Task: estimate the r2SCAN ΔSCF on r2SCAN+rVV10 geometries result for a surface O atom (bonded to 2 Zr, and to Si of the adsorbate; 0.1 Å below the adsorbate-free surface's top heavy atom) beside the adsorbed product of the step O-H* + SiH(NMe2)3 → O-SiH(NMe2)2* + HNMe2 on hydroxylated (-111) surface of monoclinic ZrO2 with 4.5 bridging OH groups per nm² (coverage = 0.75/nm2) (remark: its lab check passed, but had no case like this; the product may have lower forms).
Answer: core-level O 1s binding energy (from the vacuum level of the adsorbate-free surface, calibrated to one measured line) 535.26 eV, core-level O 1s binding-energy shift (relative to the substrate's own line) 0.60 eV, initial-state part of the O 1s shift (relative to the substrate's own line) -0.03 eV and final-state (screening) part of the O 1s shift (relative to the substrate's own line) 0.63 eV

Q: What does PBEsol ΔSCF on r2SCAN+rVV10 geometries give for an O atom (bonded to 2 Si of the surface) of adsorbed atomic O on Si0.5Ge0.5(100)-(2×1), with one Cl on each dimer atom (coverage 0.82 per nm²) (remark: one random arrangement of the alloy; a bond of the surface opens)?
A: The core-level O 1s binding energy (from the vacuum level of the adsorbate-free surface, calibrated to one measured line) is 537.12 eV.

Q: What does r2SCAN ΔSCF on r2SCAN+rVV10 geometries give for a surface O atom (bonded to 3 La, and to Si of the adsorbate; 0.6 Å above the adsorbate-free surface's top heavy atom) beside intact adsorbed SiMe2(NMe2)2 on clean hexagonal La2O3(0001) (coverage = 0.83/nm2) (remark: its lab check passed, but had no case like this; a little less sure, as it converged slowly)?
A: The core-level O 1s binding energy (from the vacuum level of the adsorbate-free surface, calibrated to one measured line) is 534.46 eV.

Task: estimate the HSE06 ΔSCF on r2SCAN+rVV10 geometries result for a surface O atom (bonded to 2 Hf, and to Al of the adsorbate; 0.7 Å below the adsorbate-free surface's top heavy atom) beside the adsorbed product of the step O-AlMeCl* + H2O → O-AlCl(OH)* + CH4 (earlier: AlMe2Cl monomer binds at O-H and loses Me as CH4) on monoclinic HfO2(-111) hydroxylated to 2.3 bridged and 2.3 terminal OH groups/nm² (coverage = 0.76/nm2) (remark: its lab check passed, but had no case like this; the product may have lower forms).
Answer: core-level O 1s binding energy (from the vacuum level of the adsorbate-free surface, calibrated to one measured line) 535.29 eV and core-level O 1s binding-energy shift (relative to the substrate's own line) 0.10 eV